DFT results

## B2 LuAu [Pm$\bar{3}$m], DFT-r2SCAN optimised crystal structure
r2SCAN + Boltzmann transport with a constant mean free path results
remark: this method missed its lab check
effective carrier density derived from the magnitude of the averaged Hall coefficient at 295 K: 8.74 ×10²² cm⁻³
μ$_{Hall}$/ℓ (T = 295 K, MFP ℓ in nm): 0.650 cm2/V·s

## amorphous multicomponent oxide with In, Ga and Zn cations in a mole ratio of 4:1:1, In atom (neighbours O at 2.13, 2.17, 2.17, 2.22, 2.24 and 2.38 Å; nearest metal Zn at 2.80 Å; 3.72 Å from the defect) at an O vacancy holding one H (charge 0; as H on metal; the missing O was bonded to 3 In and 1 Zn; nearest metals Zn at 1.6 Å, In at 2.1 Å, In at 2.2 Å, In at 3.6 Å and In at 3.6 Å)
DFT (r2SCAN) results
remark: a learned potential made the glass; this form is never the stable one in HSE06
s-orbital spin population in the atom's PAW sphere: 0.002 electrons
on-site p spin magnetisation within the PAW radius: 0.001 electrons
on-site d spin population (PAW sphere): 0.001 electrons

## monoclinic HfO$_2$ [P2$_1$/c], bromine-on-oxygen substitution (BrO), 3-fold Hf-coordinated O site, mean distance 2.08 Å, total magnetic moment 1 μB for q = +4 and 0 μB for q = +3
HISS results
remark: it has rearranged away from the named sites; one charge is never the lowest (negative U)
offset ΔQ of the potential energy curve minima for charge states +4 and +3: 3.89 amu^½ Å
largest atomic displacement between the +4 and +3 charge states: 0.20 Å

## clean, distorted cubic TaN(100) surface, F atom (bonded to Ta of the surface; one of 3 alike) of reacted ClF3 (split into Cl (on Ta) and 3 × F (on Ta)), adsorption density 0.65 nm⁻²
PBEsol ΔSCF on r2SCAN+rVV10 geometries results
remark: its lab check passed, but had no case like this; the thin slab distorts; the surface is metastable, as it has a lower form; the slab is probably too thin, so it may be 0.4 eV off; other products may be lower
binding energy E$_b$ of the fluorine 1s level with respect to the Fermi energy after calibration to one experimental line: 684.23 eV